Calculated properties

crystal; space group; functional; remark; energy difference ΔE with respect to the Pca21 phase [meV per atom]
cubic HfO2; Fm-3m; DFT (PBE); -; 61.71
monoclinic zirconium diselenide; #14; SCAN; doubtful: it includes the strain energy of another functional's geometry; -33.70
anatase-type zirconia; #141; DFT (PBEsol); -; 34.80
rhombohedral ordered InP0.5As0.5; #160; PET-MAD-S 1.6 (machine-learned potential); -; -130.5